First-principles data

Crystal & Symmetry & Functional & Lowest optical phonon frequency at Γ (imaginary shown as negative) [cm⁻¹] \\
\hline
Zr2GaS4 & P2/m & MACE-MPA-0 (machine-learned potential) & -52.03 \\